First-principles data

When Rh2S3 (Pbcn) is measured, the formation enthalpy is -243 kJ/mol (orthorhombic, 298 K). With HSE06+D3, we obtain for Rh2S3 [Pbcn] a formation energy per atom of -0.79 eV per atom. With DFT-r2SCAN, we obtain for ferroelectric tin thiohypodiphosphate a formation energy per atom of -0.41 eV per atom. Calculations on spinel ZnCr2Se4 with revTPSS yield a formation energy per atom of -0.60 eV per atom. Calculations on kyawthuite (bismuth antimonate) [C2/c, no. 15] with DFT-HSE06 yield a formation energy per atom of -1.34 eV per atom.